First-principles data

formula & system & functional & remark & result \\
\hline
the aqueous equilibrium [In(H2O)6]³⁺ + F⁻ ⇌ [InF(H2O)5]²⁺ + H2O & - & r2SCAN-D4/SMD//B3LYP-D4 with 12 explicit outer waters & the same calculation in ωB97M-V/SMD missed its lab check; the method's mean absolute error on like measurements is 1.9 log units & decadic logarithm of the complexation constant at 25 °C 5.2 \\
a-WO$_3$ with 4.1 OH/nm² (W native oxide model) & full inhibitor layer of butylphosphonic acid (bound by BuPO3H2 + OH* → PC4H10O3* + H2O), inhibitor coverage 1.4 nm⁻² (molecules), 1.46 nm² cell & r2SCAN+rVV10 & one more molecule would fit; one patch of a glass that a learned potential made & maximum gap diameter in the layer after loss of its most weakly bound molecule 8.0 Å; projected vdW area of the molecules per unit surface area, overlaps counted once 0.56; diameter of the widest gap between adsorbed molecules 5.3 Å; mean vertical distance from the surface to the molecules' topmost atoms 3.4 Å \\